DFT results

r²SCAN predicts that the (01-15) trigonal Mg₆O₃Sn surface [P-3m1, #164] has a surface formation energy of 0.62 J/m2.

r²SCAN gives the (110) orthorhombic LaNa₆Sb₃ surface [Immm, #71] a surface formation energy of 0.41 J/m2.

r²SCAN+rVV10 predicts that the (100) surface of half-Heusler HfCoBi [F-43m] (no spin) (remark: may be polar) has a surface formation energy of 2.23 J/m2.

r²SCAN predicts that the (11-26) surface of SnGe [R-3m] has a surface formation energy of 0.82 J/m2.

r²SCAN+rVV10 gives the (1-10) surface of Cs2Rb2Te3S3 [P1] a surface formation energy of 0.27 J/m2.

r²SCAN+rVV10 predicts that the (001) orthorhombic CaMg₂Sb₂ surface [Fdd2, #43] has a surface formation energy of 0.62 J/m2.

PBEsol predicts that the (112) tetragonal Cd₄NaO₄ surface [I4/m, #87] has a surface formation energy of 0.58 J/m2.

r²SCAN gives the (131) monoclinic Li₂Ni₂O₆TiZn surface [C2/m, #12] a surface formation energy of 0.89 J/m2.

r²SCAN+rVV10 predicts that the (011) monoclinic CdCsTe₂ surface [P2₁/c, #14] has a surface formation energy of 0.15 J/m2.

r²SCAN+D4 gives the (0001) 1T-Te₂Ti surface a surface formation energy of 0.15 J/m2.

r²SCAN gives the (210) tetragonal KMo₄O₆ surface [P4/mbm, #127] a surface formation energy of 1.15 J/m2.

r²SCAN gives the (100) tetragonal CoHf₂RhSb₂ surface [I-42d, #122] (no spin) a surface formation energy of 1.95 J/m2.

r²SCAN+rVV10 gives the (101) surface of La3RuN4F [I4/mcm] a surface formation energy of 1.11 J/m2.

r²SCAN gives the (11-20) trigonal ordered Cs₀.₅Li₀.₅GaSCl₂ surface [P3₁, #144] (remark: perhaps lowered by a distortion) a surface formation energy of 0.27 J/m2.

r²SCAN gives the (010) monoclinic ordered Cd₀.₅Zn₀.₅As₂ surface [Pc, #7] a surface formation energy of 0.60 J/m2.

r²SCAN gives the (001) orthorhombic ordered W₀.₇₅Mo₀.₂₅AlB surface [Imm2, #44] a surface formation energy of 2.04 J/m2.

r²SCAN gives the (101) surface of CaMg2Rh [Pnma] a surface formation energy of 0.85 J/m2.

PBEsol gives the (310) tetragonal AgCd₄O₄ surface [I4/m, #87] (remark: perhaps lowered by a distortion) a surface formation energy of 0.55 J/m2.

r²SCAN predicts that the (10-17) rhombohedral LaN₂Y surface [R-3m, #166] has a surface formation energy of 1.05 J/m2.

r²SCAN predicts that the (101) tetragonal AgGaGe₂P₄ surface [I-42m, #121] (remark: may be polar) has a surface formation energy of 0.78 J/m2.

r²SCAN predicts that the (011) triclinic SScSeTe₂Y surface [P1, #1] has a surface formation energy of 0.17 J/m2.

r²SCAN gives the (100) cubic HgTl₃ surface [Pm-3m, #221] a surface formation energy of 0.33 J/m2.

r²SCAN gives the (103) tetragonal ordered MgSn₀.₅Ge₀.₅P₂ surface [I-4, #82] a surface formation energy of 0.88 J/m2.

r²SCAN gives the (001) surface of LaBN2 [P21] a surface formation energy of 1.13 J/m2.